First-principles data

Crystal & Space group & Theory & Remark & Highest optical phonon frequency at Γ [cm⁻¹] \\
\hline
tetragonal GaAlSc & I4/mmm & GGA-PBEsol & without LO-TO splitting & 313 \\
tetragonal GaAuTe$_{2}$ & I$\bar{4}$2d & rev-vdW-DF2 & without LO-TO splitting & 180 \\
Nb5V & Cmmm & GGA-PBEsol & without LO-TO splitting & 232 \\
orthorhombic SnSr$_{2}$O$_{3}$Se & Ama2 & MACE-MPA-0 (machine-learned potential) & without LO-TO splitting & 593 \\